{"formula": "amorphous SiO₂ with 4.1 OH/nm²", "case": "band of the antisymmetric C-H stretch of CH3 bonded to Si (4 modes per cell) at the reacting site before the step O-H* + O-SiMe2(NMe2)* → (O)2SiMe2* + HNMe2 (earlier: SiMe2(NMe2)2 binds at O-H and loses NMe2 as HNMe2), computational cell 1.5 nm² in area", "xc": "DFT-PBEsol", "remark": "one small patch, and a learned potential made the glass", "mean bond distance of the stretching bonds [Å]": 1.103}
{"formula": "Si(001)-(2×1):H surface (termination intact outside the sites involved)", "case": "band of the antisymmetric Si-H stretch of SiH3 bonded to Ge (4 modes per cell) at the reacting site after the step Si2H6(g) → SiH3* + SiH3* (at the two atoms of one dimer (bare Ge and bare Ge)), computational cell 2.4 nm² in area", "xc": "rev-vdW-DF2", "remark": "the product may have lower forms", "mean bond distance of the stretching bonds [Å]": 1.496}